DFT results

formula, symmetry, functional, result
BaIn2Ge, "Cmcm, orthorhombic", DFT-r2SCAN, volume per atom 30.2 A^3/atom
Ba3(BO3)P, P63/mmc, DFT-r2SCAN, average Ba Bader charge 1.47 e; average B Bader charge 2.39 e; average P Bader charge -1.98 e; average O Bader charge -1.61 e
TaVFe2, "P4/mmm, tetragonal", DFT-r2SCAN, ⟨ε_2^inter⟩ (800–2500 nm) 47
Ba2Zn2Sn3, "Cmcm, orthorhombic", DFT-r2SCAN, "ħω_p (intraband, unscreened) 2.30 eV; lowest bare plasma energy over all polarisations 1.78 eV; lowest plasmon energy 10.98 eV; localised surface plasmon Q factor (−ε_1/ε_2) for 633 nm light 0.02; percentage of solar radiation absorbed by an opaque slab 45 %; visible light transmittance of a 10 nm film 20 %"
Hf5CoRh4, "P4/mmm, tetragonal", DFT-r2SCAN, maximum spin moment within an atomic sphere 1.66 μB
C21H16N2, P-1, r2SCAN+rVV10, electron effective mass m_n* (density of states) 2.4 m0; effective conduction band density of states (300 K) 9.5e+19 cm^-3; energy separation to the next conduction band 0.10 eV; hole effective mass 6.1 m0; hole density-of-states effective mass 7.9 m0; VB effective density of states at room temperature 5.6e+20 cm^-3
CsAg2AlF6, R-3, r2SCAN + SOC, band gap E_g including spin-orbit coupling (r2SCAN) 3.03 eV
RbCuPdF5, "Imma, orthorhombic", DFT-r2SCAN, magnetic moment 0.00 μB per atom